Task: estimate the r²SCAN+U shifted to the HSE06 gap result for monoclinic Lu₃U₂O₁₀ (space group No. 12).
Answer: η_max of an ideal 0.5 μm thick solar cell (direct transitions only) 22.0 %